Q: What does r²SCAN give for the MgAgCu(001) surface (space group P4/nmm) (10.0-Å-thick slab)?
A: The density of electronic states g(E) within roughly 0.2 eV on either side of the Fermi level is 0.350 states/eV per atom.

Task: estimate the r²SCAN result for the Ir2In3(0001) surface (space group P-3m1) (5.5-Å-thick slab) (remark: doubtful).
Answer: density of electronic states g(E) within roughly 0.2 eV on either side of the Fermi level 0.692 states/eV per atom

Q: What does HISS give for the LaNiRuGe2(100) surface (space group I-4m2) (8.1-Å-thick slab) (remark: doubtful: the cells may differ in a second way, such as a distortion that only some of them made, so their differences needn't come from the stated change)?
A: The density of electronic states g(E) within roughly 0.2 eV on either side of the Fermi level is 0.247 states/eV per atom.

Task: estimate the PBEsol result for the (010) surface of CsVSSe2 (space group P-1) (19.7 Å film).
Answer: density of electronic states g(E) within roughly 0.2 eV on either side of the Fermi level 0.406 states/eV per atom, degree of spin polarisation around E_F -16.04 % and maximum local spin moment 0.423 μ_B

Q: What does OFR2 give for a (100) thin film of SrZn2Al2 (~8 Å thick, indexed on the ordered crystal's axes, outermost Al replaced by Ga) (remark: doubtful)?
A: The density of electronic states g(E) within roughly 0.2 eV on either side of the Fermi level is 0.468 states/eV per atom.

Q: What does PBEsol give for the (110) surface of Nb2RuTe4 (space group C2/m) (3.5 Å film)?
A: The density of electronic states g(E) within roughly 0.2 eV on either side of the Fermi level is 1.519 states/eV per atom.

Task: estimate the r²SCAN result for the LaRhSn3(100) surface (space group I4mm) (7.1-Å-thick slab) (remark: doubtful).
Answer: density of electronic states g(E) within roughly 0.2 eV on either side of the Fermi level 0.486 states/eV per atom

Task: estimate the PBEsol result for the (10-10) surface of ScRh4Ga3 (space group R-3m) (3.7 Å film) (remark: doubtful).
Answer: density of electronic states g(E) within roughly 0.2 eV on either side of the Fermi level 0.707 states/eV per atom